Formula & System & Functional & Remark & Result \\
\hline
wurtzite-type Zn₀.₆₇Mg₀.₃₃O(0001) capacitor with Rh-terminated RhAl(001) electrodes at zero bias & 8 cation monolayers (ML), ordered zigzag-chain arrangement of the rarer cation, CsCl-type RhAl lattice-matched to the film by strain, ideal abrupt interfaces, one domain, counting starts at the interface at the tail of P & r²SCAN+rVV10 & not checked against measurements; the electrode is strained by up to 5.8% & local cation–anion polar displacement normal to the interface at cation plane 7 0.61 angstrom; local cation–anion polar displacement normal to the interface at cation plane 8 0.68 angstrom \\
short-circuited capacitor of tetragonal P4mm PbZr₀.₅Ti₀.₅O₃(001) with TiC(001) electrodes & 16 cation planes thick, ending in (Zr,Ti)O2 below and PbO above, ordered alloy, rock-salt TiC strained to fit the film, abrupt single-domain model, polarized away from the top interface, planes counted from the interface that the polarization points away from & r²SCAN+rVV10 & not checked against measurements; the electrode is strained by up to 7.7% & local cation–anion polar displacement normal to the interface at cation plane 7 0.40 angstrom; local cation–anion polar displacement normal to the interface at cation plane 8 0.30 angstrom; local cation–anion polar displacement normal to the interface at cation plane 9 0.40 angstrom; local cation–anion polar displacement normal to the interface at cation plane 10 0.30 angstrom; local cation–anion polar displacement normal to the interface at cation plane 11 0.40 angstrom; local cation–anion polar displacement normal to the interface at cation plane 12 0.30 angstrom \\
wurtzite Al₀.₆₇Sc₀.₃₃N(0001) sandwiched between short-circuited Ru(0001) electrodes & 8 cation planes thick, ordered alloy with zigzag chains of the rarer cation, hcp Ru strained to fit the film, abrupt single-domain model, with 2/3 N added for each outermost cation at its top interface, polarized away from the top interface, planes counted from the interface that the polarization points away from & r²SCAN+rVV10 & not checked against measurements & local cation–anion polar displacement normal to the interface at cation plane 7 0.47 angstrom; local cation–anion polar displacement normal to the interface at cation plane 8 0.52 angstrom \\